formula & space group & functional & remark & enthalpy of mixing ΔH_mix from the Pmma end members Cd4LaZn and Cd4LaLi [meV/atom] \\
\hline
Cd8La2LiZn & Pmm2 & MS-B86bl & doubtful: it includes the strain energy of another functional's geometry & 1.789 \\